| crystal | symmetry | system | method | remark | result | experiment |
|---|---|---|---|---|---|---|
| C14H4S12 | P-1 | ε_biax = +2.4% in the (010) plane | r2SCAN+D3(BJ) | - | longest distance from H to its first shell of neighbours 1.084 Å; strain normal to the (010) plane -1.248 % | - |
| Cu6CoNi | P-6m2 | - | MACE-MPA-0 (machine-learned potential) | - | formation energy 0.05 eV/atom | - |
| SrNiPb3 | I4mm | - | GGA-PBEsol | - | formation energy -0.26 eV/atom | - |
| Cr3Ge | Fm-3m | - | GGA-PBEsol | doubtful | volume 11.9 Å³/atom | - |
| Mn2CuGaN | P4/mmm | - | GGA-PBEsol | not the ground state | density of states within about 0.2 eV of the Fermi level 0.553 states/eV per atom; spin polarisation near the Fermi level -17.80 %; largest spin moment on one atom 1.747 μB | - |
| antiperovskite Yb3AlC | Pm-3m | - | GGA-PBEsol | - | lowest optical phonon at the zone centre (negative if imaginary) 46.79 cm⁻¹; reflectance at 589 nm 44.54 %; refractive index at 589 nm 1.505; extinction coefficient at 589 nm 2.140; refractive index at 193 nm 0.721; extinction coefficient at 193 nm 1.335 | - |
| NbAg2 | P6/mmm | - | r2SCAN meta-GGA | - | volume 17.1 Å³/atom | - |
| Y4Zn3Ga | R-3m | under 2 GPa pressure | SevenNet-0 (machine-learned potential) | - | volume 22.3 Å³/atom | - |
| PbZnTe2 | R3m | ε_biax = -1% in the (0001) plane | HSE06+D3 | - | calculated band gap 1.20 eV | - |
| Cu2Sb-type MnAlGe | - | - | PBEsol+SOC | - | net magnetic moment 0.59 μB/atom | saturation moment per atom 0.567 μB (Cu2Sb type, spontaneous moment) |
| Rh2Co | C2/m | - | GGA-PBEsol | - | volume 12.6 Å³/atom | - |
| MnPdP | Pmmn | up-up-down-down magnetic structure | LDA+SOC | - | net magnetic moment 0.00 μB/atom | - |
| AgMgPS2O2 | C2 | - | HSE06 hybrid DFT | - | formation energy -1.42 eV/atom | - |
| SbVO4 | I41/a | - | HSE06 hybrid DFT | - | calculated band gap 2.02 eV | - |
| PtGe | P-6m2 | - | LDA+SOC | - | density of states within about 0.2 eV of the Fermi level 0.214 states/eV per atom; mean Fermi velocity 4.450 10⁵ m/s | - |
| LuAsO3 | R3m | - | r2SCAN+D3(BJ) | - | formation energy -2.58 eV/atom | - |